Computed values

1. shorted metal-ferroelectric-metal structure of Pca2_1 Hf₀.₅Zr₀.₅O₂(001) with Au(111) as top and bottom electrodes, 8 cation planes thick, ordered alloy, fcc Au strained to fit the film, abrupt single-domain model, polarization counted from cubic fluorite, at the interface that the polarization points away from: r2SCAN+rVV10 (remark: not checked against measurements; an electrode reconstructed; the film reconstructed here) 2D density of Hf(film)···Au(electrode) close contacts 3.8 per nm², length of the shortest contact between hafnium in the film and gold in the electrode 3.45 Å, mean interfacial bond length between film Hf and electrode Au 3.55 Å